* hexagonal Ge₃Sb₂O₉ (space group #176): DFT-r2SCAN bulk modulus K 35 GPa
* hexagonal Zr₃₆ReAl₁₇C₁₈ (space group #187): DFT-r2SCAN average volume per atom 17.3 A^3/atom